4H-SiC (P63mc), Ir on Si's site, 4H polytype, charge -2, spin 3/2, on the hexagonal site of Si, about C3v symmetry, nucleus: C with 3 Si at 1.82 to 1.83 Å and 1 Ir at 2.06 Å, 2.06 Å from the atom with the most spin, mean of 3 alike by HSE06 -> A(¹³C) principal value (smallest in magnitude) -3.48 MHz, ¹³C hyperfine tensor eigenvalue with the second-largest absolute value -3.62 MHz, principal ¹³C hyperfine coupling constant of largest magnitude 5.23 MHz, core polarisation term of the ¹³C isotropic HFCC -4.75 MHz